compound, space group, method, result
SrZnSb2, Pnma, r²SCAN+rVV10, "CIE 1976 lightness 67; a* (CIELAB colour) 8; CIELAB b* (+ yellow, − blue) -12; metric chroma C*ab 14"
Ca2Cr2N3, C2/m, HSE, calculated energy band gap 0.00 eV
RbSrCuF6, Imma, HSE, calculated direct band gap 3.50 eV
ScZr2Ti2, P4/mbm, r²SCAN, mean Bader effective charge QB of Sc 1.30 e; mean Bader effective charge QB of Zr 0.00 e; mean Bader effective charge QB of Ti -0.65 e